With DFT-r2SCAN, we obtain for Sr2Pt3GaGe4 (P-4m2) a real part of the dielectric constant at a wavelength of 633 nm of -4.4 and an ε_2 at 633 nm of 17.

With DFT-r2SCAN, we obtain for ScAl2CON (R-3m) an average volume of scandium atoms by Bader partitioning of 8.6 Å^3, an average volume of aluminum atoms by Bader partitioning of 4.0 Å^3, an average volume of carbon atoms by Bader partitioning of 18.5 Å^3, an average volume of oxygen atoms by Bader partitioning of 13.6 Å^3 and an average volume of nitrogen atoms by Bader partitioning of 18.1 Å^3.

Calculations on BaZn2As2 (Fddd) with r2SCAN+rVV10 shifted to the HSE06 gap yield a real part of the refractive index for E ∥ a at 589 nm of 4.49, a refractive index n_b at 589 nm of 4.26 and a refractive index n in the crystallographic c direction at λ = 589 nm of 4.73.

With DFT-r2SCAN, we obtain for Ti4CuSnC2 (P-6m2) an absorptive part ε_2 of the interband dielectric function averaged from 800 to 2500 nm of 33.

Calculations on Ti2Ge (I4/mmm) with DFT-r2SCAN yield a volume scaling exponent of the magnetic moment of 2.62 and a B of 128 GPa.

With DFT-r2SCAN, we obtain for Sm3SbO3 (C2/m) (remark: 4f levels left out) a calculated density of 7.37 g/cm³.

Calculations on Ca2ZnSbN (P4/mmm) with DFT-r2SCAN (remark: metallic, and in good metals electrons carry most of the heat) yield a ratio of bulk modulus to shear modulus of 1.41, a longitudinal wave velocity of 5.41 km s⁻¹, a transverse acoustic velocity of 3.27 km s⁻¹, an average sound velocity of 3.61 km s⁻¹, a characteristic Debye temperature Θ of 396 K and a lower limit of lattice thermal conductivity of 0.90 W/(m·K).

With r2SCAN+rVV10, we obtain for Cs4CeY3S8 (R-3m) an absolute difference between majority- and minority-spin VBM energies of 2.00 eV and an energy of the other spin channel's band edge above the conduction band minimum of 0.04 eV.